According to r²SCAN+rVV10, an isolated fluorine atom on freestanding graphene with a one-ring, six-atom nanopore whose 6 rim carbons are replaced by nitrogen (at the top of the permeation barrier) has a max. harmonic vib. freq. of the guest (frozen host) of 177 cm^-1. At the r²SCAN+rVV10 level, one S atom on defective freestanding ML 1H-WSe2 (single Se vacancy in the top plane) (at the top of the permeation barrier) (remark: bonds of the sheet break open) shows a max. harmonic vib. freq. of the guest (frozen host) of 413 cm^-1 and a wavenumber of the guest's 2nd highest vibration in the harmonic approximation (sheet immobilised) of 231 cm^-1.